Calculated properties

Crystal; Symmetry; System; Functional; Remark; Result
rhombohedral perovskite lanthanum aluminum oxide; -; substitutional manganese impurity at the aluminum site (MnAl), in its lowest form at each charge; r2SCAN; "rough, as the host's stress is far from linear; the supercell may bias an open shell's anisotropy; not checked against measurements"; "biaxial strain coefficient of the formation energy ((001) plane, tensile strain positive) in charge state +1, Fermi energy at the valence-band maximum -26 meV/%; formation energy change per unit tensile strain under [100] uniaxial stress, q = +1, EF at the valence band maximum -6 meV/%"
bixbyite yttrium(III) oxide; -; complex formed by a substitutional calcium impurity at the yttrium site and a substitutional germanium impurity at the yttrium site (CaY–GeY), in its lowest form at each charge; HSE06; "the supercell may bias an open shell's anisotropy; not checked against measurements"; "lower bound over defect orientations of the formation energy change per unit tensile biaxial strain in the (001) plane, charge +2, Fermi level at VBM -11 meV/%; maximum dE_f/dε over defect orientations for biaxial tensile strain in the (001) plane, q = +2, EF at the VBM 63 meV/%; dE_f/dε for uniaxial stress ∥ [110] (ε > 0 in tension, q = +2, EF = E_VBM, min. over orientations) -5 meV/%; strain coefficient of the formation energy (tension positive) for uniaxial loading along [110] with free lateral relaxation, most positive over orientations, charge +2, Fermi level at EV 30 meV/%"
fluorite calcium difluoride; -; complex formed by a substitutional sodium impurity at the calcium site and a substitutional sodium impurity at the calcium site (NaCa–NaCa), in its lowest form at each charge; DD-r2SCAN; "the spin is unsure; the supercell may bias an open shell's anisotropy; not checked against measurements"; "lower bound over defect orientations of the formation energy change per unit tensile biaxial strain in the (001) plane, charge +1, Fermi level at VBM -172 meV/%; maximum dE_f/dε over defect orientations for biaxial tensile strain in the (001) plane, q = +1, EF at the VBM 14 meV/%; dE_f/dε for uniaxial stress ∥ [110] (ε > 0 in tension, q = +1, EF = E_VBM, min. over orientations) -67 meV/%; strain coefficient of the formation energy (tension positive) for uniaxial loading along [110] with free lateral relaxation, most positive over orientations, charge +1, Fermi level at EV 7 meV/%"
monoclinic zirconium oxide; -; complex formed by a substitutional germanium impurity at the zirconium site and a substitutional titanium impurity at the zirconium site (GeZr–TiZr), in its lowest form at each charge; r2SCAN; "the pair may not be bound; the supercell may bias an open shell's anisotropy; not checked against measurements"; "biaxial strain coefficient of the formation energy ((001) plane, tensile strain positive) in charge state -3, Fermi energy at the valence-band maximum -148 meV/%; formation energy change per unit tensile strain under [100] uniaxial stress, q = -3, EF at the valence band maximum -176 meV/%"
alpha-quartz SiO2; P3221; Al on Si's site next to Zr on Si's site, in its lowest form at each charge; DD-r2SCAN; "the supercell may bias an open shell's anisotropy; not checked against measurements"; "slope of the defect formation energy versus biaxial strain in the (001) plane (tensile positive) for charge state 0 -120 meV/%; dE_f/dε for uniaxial stress ∥ [100] (ε > 0 in tension, q = 0, min. over orientations) -92 meV/%; strain sensitivity of the defect formation energy under [100] uniaxial tensile stress, signed maximum over orientations (q = 0) -6 meV/%"
ferroelectric orthorhombic hafnium dioxide; -; complex formed by a substitutional aluminum impurity at the hafnium site and a substitutional titanium impurity at the hafnium site (AlHf–TiHf), in its lowest form at each charge; DD-r2SCAN; "the pair may not be bound; the supercell may bias an open shell's anisotropy; not checked against measurements"; "biaxial strain coefficient of the formation energy ((001) plane, tensile strain positive) in charge state -3, Fermi energy at the valence-band maximum -75 meV/%; formation energy change per unit tensile strain under [100] uniaxial stress, q = -3, EF at the valence band maximum -2 meV/%"
zircon-type hafnium orthosilicate; -; complex formed by a substitutional aluminum impurity at the silicon site and a substitutional boron impurity at the silicon site (AlSi–BSi), in its lowest form at each charge; HSE06; "the supercell may bias an open shell's anisotropy; not checked against measurements"; "biaxial strain coefficient of the formation energy ((001) plane, tensile strain positive) in charge state -1, Fermi energy at the valence-band maximum 15 meV/%; dE_f/dε for uniaxial stress ∥ [100] (ε > 0 in tension, q = -1, EF = E_VBM, min. over orientations) -24 meV/%; strain coefficient of the formation energy (tension positive) for uniaxial loading along [100] with free lateral relaxation, most positive over orientations, charge -1, Fermi level at EV 38 meV/%"
β-Ga2O3; C2/m; Fe on Ga's site next to Mg on Ga's site, in its lowest form at each charge; r2SCAN; "the supercell may bias an open shell's anisotropy; not checked against measurements"; "slope of the defect formation energy versus biaxial strain in the (001) plane (tensile positive) for charge state 0 -35 meV/%; formation energy change per unit tensile strain under [100] uniaxial stress, defect charge 0 -41 meV/%"
θ-aluminium oxide; C2/m, no. 12; complex formed by a substitutional fluorine impurity at the oxygen site and a substitutional hafnium impurity at the aluminum site (FO–HfAl), in its lowest form at each charge; HSE06; "the supercell may bias an open shell's anisotropy; not checked against measurements"; "biaxial strain coefficient of the formation energy ((001) plane, tensile strain positive) in charge state -1, Fermi energy at the valence-band maximum -272 meV/%; formation energy change per unit tensile strain under [100] uniaxial stress, q = -1, EF at the valence band maximum -90 meV/%"
rutile SnO2; P42/mnm; Ir on Sn's site, in its lowest form at each charge; DD-r2SCAN; "the supercell may bias an open shell's anisotropy; not checked against measurements"; "biaxial strain coefficient of the formation energy ((001) plane, tensile strain positive) in charge state +1, Fermi energy at the valence-band maximum 119 meV/%; formation energy change per unit tensile strain under [100] uniaxial stress, q = +1, EF at the valence band maximum 24 meV/%"